Computed values

[PET-MAD-S 1.6 (machine-learned potential)] Al₁₀MoW in P312, neutral aluminum vacancy defect (VAl) (site 4 of 5), 36-atom simulation cell, with respect to the elemental phases: formation energy E_f = 1.65 eV
[GGA-PBE] D022 Al₃Ta, neutral aluminum vacancy defect (VAl) (site 1 of 2), 36-site supercell, μ_Ta at the Ta-rich limit: formation energy E_f = 1.47 eV
[WC] PdK₂Cl₄ in P4/mmm, neutral palladium vacancy defect (VPd), 28-atom simulation cell, with respect to the elemental phases (remark: doubtful: it includes the strain energy of another functional's geometry): formation energy E_f = 3.46 eV
[PET-OMAD-S (machine-learned potential)] TiZrGe₂Si₂ in F222, neutral antisite germanium on the titanium sublattice (GeTi), 36-atom simulation cell, with respect to the elemental phases: formation energy E_f = 3.26 eV
[GGA-PBEsol] In₂Sc₃N₅ in C2/m, neutral nitrogen vacancy defect (VN) (next to 3 In and 3 Sc), 30-atom simulation cell, with respect to the elemental phases: formation energy E_f = 2.33 eV
[GGA-PBEsol] CdPbSSe in R3m, neutral oxygen at an interstitial site (Oᵢ), 28-atom simulation cell, with respect to the elemental phases: formation energy E_f = -0.77 eV
[PET-OMAD-S+D3(BJ) (machine-learned potential)] Mo₂W₂Se₇Te in P3m1, neutral selenium vacancy defect (VSe) (site 5 of 7), 36-atom simulation cell, with respect to the elemental phases: formation energy E_f = 3.50 eV
[GGA-PBE] Ga₂CaP₂ in P6₃/mmc, neutral phosphorus vacancy defect (VP), 30-atom simulation cell, with respect to the elemental phases: formation energy E_f = 2.83 eV
[GGA-PBE] Sn2Si3C2Ge3 in P1, neutral C vacancy (next to 1 Si), 30-atom cell, from the pure elements: formation energy E_f = -0.69 eV
[GGA-PBE] Ti₂ZrHfO₈ in Pmm2, neutral oxygen vacancy defect (VO) (site 5 of 8), 24-atom simulation cell, with respect to the elemental phases: formation energy E_f = 6.12 eV
[PBE+D3(BJ)] GaS, neutral gallium vacancy defect (VGa) in a sheet, 36-site supercell, μ_Ga at the Ga-rich limit (remark: doubtful: it includes the strain energy of another functional's geometry): formation energy E_f = 3.53 eV
[r²SCAN+rVV10] GaIn₂S₄ in P3m1, neutral indium vacancy defect (VIn) (4-fold site), 28-atom simulation cell, with respect to the elemental phases (remark: doubtful: it includes the strain energy of another functional's geometry): formation energy E_f = -1.23 eV